| compound | symmetry | system | method | theoretical band gap Eg [eV] |
|---|---|---|---|---|
| HfTi₅N₆ | P6̄m2 | on the lattice of HfZr5N6 | PBE | 0.00 |